Computed values

According to HSE, the silicon–nitrogen complex (Si_Al–N_i) in wurtzite AlN (P6_3mc) (charge -1, spin 1/2, about C1 symmetry, nucleus: N with 1 N at 1.47 Å, 1 Si at 1.71 Å and 3 Al at 2.00 to 2.22 Å, part of the defect, 1.71 Å from the atom with the most spin) (remark: this charge is never the stable one) has a ¹⁴N isotropic hyperfine coupling constant of 0.23 MHz, a ¹⁴N anisotropic hyperfine constant b (A∥ = a + 2b) of 0.14 MHz, a ¹⁴N NQCC of 5.47 MHz, a quadrupole asymmetry parameter of 0.13, a net spin within the atom's Voronoi cell of -0.001 electrons and a site-projected net spin of p character (PAW sphere) of -0.001 electrons. According to PBEsol on r2SCAN+rVV10 geometries, a short-circuited TiN(111)/Al0.67Sc0.33N(0001)/TiN(111) capacitor with a wurtzite film and Ti-terminated electrodes (8 cation planes thick, ordered alloy with zigzag chains of the rarer cation, rock-salt TiN strained to fit the film, abrupt single-domain model, polarized from bottom to top, with one added N atom in the bottom electrode, one per 55 Å², neutral cell) (remark: not checked against measurements; the electrode is strained by up to 5.6%; an electrode reconstructed; the added atom left the layer that it was put in) has an E_f of the added N vs. N2 at 0 K (uncorrected) of 5.07 eV.